[r2SCAN] MoTeO6 [No. 2], interstitial copper: effective volume of one added copper atom = 18.5 Å³, M_tot(host cell + one Cu atom) − M_tot(host cell) = 0.00 Bohr magnetons
[r2SCAN] W2NiPt3 [Pmm2], neutral Ni vacancy, Ni-rich: defect formation energy = 1.81 eV